thermal ALD of Pt on Pt(111) from Pt(CH3)2(CO)2, then H2O, doses: 10 Pa for 2 s then 100 Pa for 10 s, with 5 s purges by a mean-field microkinetic model on r²SCAN+rVV10//rev-vdW-DF2 (worse than guessing on published processes) (remark: this model missed its lab check; the model has no sink for the precursor's carbon, so any that stays limits growth; saturation is unsure, as dense layers rebuild the surface; self-limited growth, with solid C favoured) => net Pt GPC at 200 °C 0.38 atoms/nm²